Simulation summary

| formula | space group | system | theory | result |
|---|---|---|---|---|
| L12 NbCo3 | Pm-3m | - | HSE06 | computed band gap 0.00 eV |
| NaAgCd2In2S6 | Pm | 1 + 1 superlattice | r²SCAN | mean electron effective mass 0.18 electron masses |